First-principles data

1. clinopyroxene MgGeO3 in C2/c, (001) surface, 7.7 Å film: PBE (remark: doubtful: the cells may differ in a second way, such as a distortion that only some of them made, so their differences needn't come from the stated change) electron affinity 4.7 eV
2. MgCdZnO3 in Cm, In substituting for Zn, 1 in 6: PBEsol substitution energy 0.2 eV
3. CoSi, film with its surfaces parallel to the (001) planes, roughly 9 Å in thickness, outermost Co sites occupied by Ni: PBEsol mean distance to the nearest neighbour 2.288 Å, height between the outermost atoms 7.332 Å, distance from a replaced site to the nearest atom of the rest of the film 2.259 Å
4. PbSiGe2 in P3m1, (11-20) surface, 4.2 Å film: r2SCAN electron affinity 4.5 eV
5. WSeTe, neutral missing tellurium atom in a sheet, 36-site supercell: HSE06@PBE (remark: doubtful) ionization potential 5.5 eV
6. CdCl2 in R-3m, sheet, 1 layer: SCAN hole mass (harmonic mean over directions) 1.078 m_e
7. Sr2N in R-3m: PET-OMat-S (machine-learned potential) formation energy -0.6 eV per atom
8. wurtzite ZnTe: PBE formation energy -0.5 eV per atom [observed: ZnTe (F-43m): formation enthalpy -28.1 kcal/mol (298 K)]